TiSe2 (Fd-3m), (001) surface, 5.0 Å film; HSE06 hybrid DFT; E_vac − E_CBM 4.80 eV